{"compound": "Rh", "space_group": "Fm-3m", "system": "cleavage through a sheet of interstitial H in the (111) plane, 8.0 H per nm² or 1 per 2 primitive cells of the plane, neutral cell, cut between atomic planes 2.19 Å apart", "method": "r²SCAN+rVV10 on r²SCAN geometries", "segregation energy per H atom from the bulk to the relaxed fracture surface (negative for an embrittler) [eV]": -0.82, "change in relaxed work of separation ΔW_sep/W_sep,0 relative to the pure crystal [%]": -19.9}